DFT results

Within PET-OMAD-S (machine-learned potential), L12 Pd<sub>3</sub>Au in Pm-3m, No. 221 (under biaxial strain of +1% in the (110) plane) is found to have a lowest Γ-point phonon frequency excluding acoustic modes (imaginary reported as negative) of 123.3 cm^-1.

Li4Cr3NiO8 in R-3m was studied in PET-OMat-S (machine-learned potential) (remark: not the ground state), where its lowest Γ-point phonon frequency excluding acoustic modes (imaginary reported as negative) equals 156.9 cm^-1.

Within DFT (PBE), InHF2 in P4/mmm (remark: doubtful) is found to have a lowest Γ-point phonon frequency excluding acoustic modes (imaginary reported as negative) of 49.16 cm^-1.

Within PET-OMAD-S (machine-learned potential), SiTeH2 in P4/mmm is found to have a lowest Γ-point phonon frequency excluding acoustic modes (imaginary reported as negative) of -50.40 cm^-1.

ZnBeSeTe in P3m1, No. 156 was studied in r2SCAN meta-GGA, where its lowest Γ-point phonon frequency excluding acoustic modes (imaginary reported as negative) equals 62.84 cm^-1.

Ga in Cmce (+3.6% biaxial strain in the (100) plane, other dimensions held) was studied in DFT (PBE), where its lowest Γ-point phonon frequency excluding acoustic modes (imaginary reported as negative) equals 69.14 cm^-1.

When SiO2 (amorphous) is measured, the electronic permittivity is 2.25. high quartz (SiO<sub>2</sub>) was studied in DFT (PBEsol), where its lowest Γ-point phonon frequency excluding acoustic modes (imaginary reported as negative) equals -65.14 cm^-1 and its orientationally averaged electronic relative permittivity ε<sub>r</sub>,∞ equals 2.370.

Within PET-OMat-S (machine-learned potential), Y<sub>2</sub>PdInSn<sub>4</sub> in P4/mmm, No. 123 is found to have a lowest Γ-point phonon frequency excluding acoustic modes (imaginary reported as negative) of 46.39 cm^-1.

PdAs<sub>2</sub> in I4/mmm, No. 139 (under biaxial strain of -1.2% in the (001) plane) was studied in vdW-DF-cx, where its lowest Γ-point phonon frequency excluding acoustic modes (imaginary reported as negative) equals 38.02 cm^-1.

Rb<sub>3</sub>NbO<sub>8</sub> in I-42m, No. 121 was studied in r2SCAN meta-GGA, where its lowest Γ-point phonon frequency excluding acoustic modes (imaginary reported as negative) equals 41.82 cm^-1, its orientationally averaged electronic relative permittivity ε<sub>r</sub>,∞ equals 2.669, its n<sub>∞</sub> (orientational average) equals 1.634 and its signed birefringence (n<sub>ε</sub> − n<sub>ω</sub>) equals -0.001.

α-B<sub>6</sub>O (uniaxially strained by +0.8% along [1-100]) was studied in DFT (PBEsol), where its lowest Γ-point phonon frequency excluding acoustic modes (imaginary reported as negative) equals 370.1 cm^-1, its orientationally averaged electronic relative permittivity ε<sub>r</sub>,∞ equals 5.829 and its n<sub>∞</sub> (orientational average) equals 2.414.

hexagonal diamond Si in P63/mmc (+4.5% biaxial strain in the (0001) plane) was studied in MACE-MPA-0 (machine-learned potential), where its lowest Γ-point phonon frequency excluding acoustic modes (imaginary reported as negative) equals 155.8 cm^-1.